[DFT (PBEsol)] monoclinic Cu-Sn-Bi compound CuSn2Bi in #11: mean distance d_avg of the 9 nearest atoms from the Cu site = 2.908 angstrom